low-density amorphous InGaZnO4 (4.75 g/cm³), O atom (bonded to 3 In; 2.87 Å from the defect) at interstitial H (charge -1; as a hydroxyl; nearest metals Zn at 2.3 Å, Ga at 2.3 Å, In at 2.6 Å, In at 2.8 Å and In at 2.8 Å)
functional: DFT (r2SCAN)
remark: not checked against measurements; a learned potential made the glass; it may ionize in a larger cell; metals trap two of the electrons, and in HSE06 such forms are almost never as stable as charge +1; includes a lasting rearrangement of the glass; without the cell's charged background, about 0.2 eV higher per unit of positive charge; with the core hole its sign may differ
initial-state O 1s core-level binding energy shift relative to the O average in the defect-free film: -0.08 eV
defect-induced initial-state shift in the O 1s binding energy of the same atom: -0.63 eV